DFT results

monoclinic HfO2 (P21/c), Lu on Hf's site next to S on O's site, charge +1, on the O site with 3 Hf at 2.04 to 2.14 Å; r2SCAN meta-GGA; net Bader charge of one oxygen atom located 3.2 Å from the center of the defect, for the higher-valued of 2 kinds of site there -1.31 e; Q_O (Bader, single atom at r = 3.3 Å from the defect centre) -1.31 e; Q_Hf (Bader, single atom at r = 3.4 Å from the defect centre) 2.62 e; Q_O (Bader, single atom at r = 3.4 Å from the defect centre) -1.28 e; Q_O (Bader, single atom at r = 3.7 Å from the defect centre) -1.35 e; Q_O (Bader, single atom at r = 3.8 Å from the defect centre) -1.29 e
bare m-ZrO2(-111) surface, surface O atom (bonded to H and 2 Zr; 0.1 Å above the adsorbate-free surface's top heavy atom) beside reacted CF3COOH (split into C2F3O2 (on Zr) and H (on O)), coverage 0.75 per nm²; r2SCAN on r2SCAN+rVV10 geometries (remark: other products may be lower); net Bader charge of the oxygen atom in the ground state -1.30 e; final-state Bader charge of O, including the core-hole charge -0.80 e
α-cristobalite SiO2(101) surface with 4.9 single silanol groups per nm², surface O atom (bonded to Si, and to Fe of the adsorbate; accepting an H bond from O; 0.5 Å below the adsorbate-free surface's top heavy atom) beside the adsorbed product of the step O-Fe(C5H5)* + O3 → O-Fe(C5H5O3)* (earlier: FeCp2 binds at O-H and loses Cp as CpH), coverage 0.61 per nm²; r2SCAN on r2SCAN+rVV10 geometries (remark: the product may have lower forms; less sure, as electrons probably drifted into a level that the hole pulls down); final-state Bader charge of O, including the core-hole charge -0.86 e
hydroxylated hexagonal La2O3(0001) surface at a coverage of 10.0 OH nm⁻², surface O atom (bonded to H and 3 La; 0.3 Å below the adsorbate-free surface's top heavy atom; one of 2 alike) beside reacted SiCl4 (split into Cl3Si (on O) and Cl (on La)), coverage 0.83 per nm²; r2SCAN on r2SCAN+rVV10 geometries (remark: one of several forms of this termination; the surface is metastable, as it has a lower form; other products may be lower); net Bader charge of the oxygen atom in the ground state -1.36 e; spread of the O 1s initial-state shifts across like atoms (highest minus lowest) 0.20 eV
alpha-Al2O3 (R-3c), Y on Al's site next to a vacancy of O, charge 0, atom: O with 3 Al at 1.83 to 1.93 Å and 1 Y at 2.44 Å, 2.4 Å from the defect; r2SCAN meta-GGA (remark: the vacancy's electrons may be shared out unevenly); net Bader charge on O in the ground state -1.64 e; change in O Bader charge relative to the perfect crystal 0.03 e
cubic Y2O3, Zr_{Y}-Vac_{O}, charge -1, on the Y site with 6 O at 2.25 to 2.33 Å; r2SCAN meta-GGA (remark: the ground state's spin is unsure; the vacancy's electrons may be shared out unevenly); Q_O (Bader, single atom at r = 3.1 Å from the defect centre) -1.44 e; Q_Y (Bader, single atom at r = 3.2 Å from the defect centre) 1.63 e; Q_O (Bader, single atom at r = 3.4 Å from the defect centre) -1.48 e; Q_Y (Bader, single atom at r = 3.5 Å from the defect centre) 2.19 e; Q_O (Bader, single atom at r = 3.6 Å from the defect centre) -1.49 e; Q_O (Bader, single atom at r = 3.7 Å from the defect centre) -1.48 e
hydroxylated (0001) slab of wurtzite ZnO (bridging OH: 5.6 nm⁻²), surface O atom (bonded to Zn, and to Si of the adsorbate; accepting an H bond from O; 0.6 Å above the adsorbate-free surface's top heavy atom) beside reacted SiH4 (split into SiH3 (on O) and H (on Zn)), coverage 0.92 per nm²; r2SCAN on r2SCAN+rVV10 geometries (remark: the slab has an unscreened polarization field; other products may be lower); net Bader charge of the oxygen atom in the ground state -1.50 e; final-state Bader charge of O, including the core-hole charge -0.87 e
hydroxylated anatase TiO2(001) at a terminal OH coverage of 4.7 nm⁻², surface O atom (bonded to Ti, and to Ti of the adsorbate; 0.3 Å above the adsorbate-free surface's top heavy atom) beside the adsorbed product of the step O-Ti(OtBu)3* + H2O → O-Ti(OH)(OtBu)2* + tBuOH (earlier: Ti(OtBu)4 binds at O-H and loses OtBu as tBuOH), coverage 0.78 per nm²; r2SCAN on r2SCAN+rVV10 geometries (remark: the real surface's full reconstruction is left out; the product may have lower forms); net Bader charge of the oxygen atom in the ground state -1.06 e; final-state Bader charge of O, including the core-hole charge -0.69 e
HfZrO4 (Pc), W_{Hf}-Vac_{O}, polar orthorhombic phase, Hf and Zr in alternate (001) planes, charge -2, on the O site with 2 Zr at 2.04 to 2.16 Å and 1 Hf at 2.13 Å, atom: O with 1 W at 2.04 Å, 1 Zr at 2.10 Å and 1 Hf at 2.13 Å, 2.0 Å from the defect; r2SCAN meta-GGA; net Bader charge on O in the ground state -1.28 e; change in O Bader charge relative to the perfect crystal 0.04 e